[r2SCAN+rVV10] orthorhombic Sr2BaTe3 in Immm: number of 5p electrons per barium atom in filled states = 6.0, occupied Ba 5p band center relative to the valence band maximum = -12.55 eV, number of 5s electrons per tellurium atom in filled states = 1.8, occupied Te 5s band center relative to the valence band maximum = -9.56 eV, number of 5p electrons per tellurium atom in filled states = 5.4, occupied Te 5p band center relative to the valence band maximum = -1.18 eV